Within SevenNet-l3i5 (machine-learned potential), HfPtNiAl (space group F$\bar{4}$3m) is found to have a formation energy from the elements of -0.87 eV/atom.

Li$_2$SnGeSe$_4$ (space group Cm) was studied in WC (remark: doubtful: it includes the strain energy of another functional's geometry), where its formation energy from the elements equals -0.68 eV/atom.

KInSi$_2$O$_6$ (space group C2/c) was studied in r2SCAN+D3(BJ) (remark: doubtful: it includes the strain energy of another functional's geometry), where its formation energy from the elements equals -2.67 eV/atom.

Within SOGGA11, Co$_9$Ni$_2$Ir (space group P$\bar{6}$2m) is found to have a formation energy from the elements of -0.01 eV/atom.

Within OFR2, W$_2$Re (space group Cmmm) (remark: doubtful: it includes the strain energy of another functional's geometry) is found to have a formation energy from the elements of 0.05 eV/atom.

Cd$_3$HgSe$_2$Te$_2$ (space group P3m1) was studied in rev-vdW-DF2, where its formation energy from the elements equals -0.37 eV/atom.

SrS$_3$ (strontium trisulfide) (space group Aea2) was studied in r²SCAN, where its formation energy from the elements equals -1.23 eV/atom.

ZrTiS$_4$Br$_3$Cl (space group P1) was studied in rVV10, where its formation energy from the elements equals -1.34 eV/atom.

Within GGA-PBEsol, BaGa2Sb (space group P4mm) is found to have a formation energy from the elements of -0.46 eV/atom.

Within GGA-PBEsol, Sc$_3$InYN$_5$ (space group Imm2) is found to have a formation energy from the elements of -1.53 eV/atom.

In$_4$AlGaP$_4$Sb$_2$ (space group P1) was studied in MACE-MPA-0 (machine-learned potential), where its formation energy from the elements equals -0.23 eV/atom.

Within r²SCAN, Pb$_4$ZnS$_2$Te$_3$ (space group R3m) is found to have a formation energy from the elements of -0.40 eV/atom.

HfVB$_2$ (space group Amm2) was studied in GGA-PBEsol, where its formation energy from the elements equals -0.77 eV/atom.

Within r²SCAN, LaYCu$_2$O$_2$Te$_2$ (space group P4mm) is found to have a formation energy from the elements of -2.04 eV/atom.

MgScPtRh (space group F$\bar{4}$3m) was studied in HSE (remark: doubtful: it includes the strain energy of another functional's geometry), where its formation energy from the elements equals -1.14 eV/atom.

Within DFT-LDA, MnFePt$_2$Ni$_8$ (space group C2/m) (remark: doubtful: it includes the strain energy of another functional's geometry) is found to have a formation energy from the elements of -0.03 eV/atom.